* Σ31 (7-32)[11-2] symmetric tilt grain boundary in bcc Nb: DFT-r2SCAN shortest Nb-Nb distance 2.51 Å